Simulation summary

Formula & Case & Theory & Remark & Result \\
\hline
amorphous Al$_{2}$O$_{3}$ sandwiched between TaN(001) electrodes with 4.8 additional O atoms/nm² & Ta atom (bonded to 1 O at 2.04 Å and 5 N at 2.22 to 2.28 Å; in the electrode's outer plane) in a stack & PBEsol ΔSCF on r2SCAN geometries & atoms' shifts narrowly missed their lab check; one small model of the interface; the stack has a lower, rebuilt form & Ta 4f binding energy relative to gas-phase TaF$_{5}$ (solid referenced to the Fermi level, gas to the vacuum level) -11.37 eV; Ta 4f binding energy shift relative to the average peak position in the electrode interior -0.08 eV; Ta 4f core-level shift in the initial-state approximation, referenced to the mean line inside the electrode 0.02 eV; Ta 4f BE shift due to final-state effects, relative to the mean BE inside the electrode -0.10 eV \\
amorphous SiO$_{2}$ sandwiched between TaN(001) electrodes with 4.0 additional O atoms/nm² & Ta atom (bonded to 5 N at 2.08 to 2.24 Å; in the electrode's outer plane) in a stack & LAK ΔSCF on r2SCAN geometries & atoms' shifts narrowly missed their lab check; one small model of the interface & Ta 4f binding energy relative to gas-phase TaF$_{5}$ (solid referenced to the Fermi level, gas to the vacuum level) -11.62 eV; Ta 4f binding energy shift relative to the average peak position in the electrode interior 0.11 eV \\